DFT results

- tetragonal GdRu$_{4}$Sn$_{6}$ (space group I$\bar{4}$2m): r2SCAN meta-GGA bulk modulus K 130 GPa
- monoclinic CNNaO (space group Cm): r2SCAN meta-GGA electronic contribution to the dielectric constant from r2SCAN 2.17